{"formula": "delafossite CuGaO2", "sg": "R-3m", "case": "interstitial H", "xc": "the study of a defect (r2SCAN, against HSE06's band edges)", "defect's formation energy in mid-gap, under the growth that favours it [eV]": 1.73}
{"formula": "Zn3RuI8", "sg": "P63mc, No. 186", "case": "Li substitutional on Zn", "xc": "the study of a defect (r2SCAN+rVV10, against HSE06's band edges)", "defect's formation energy in mid-gap, under the growth that favours it [eV]": -0.53}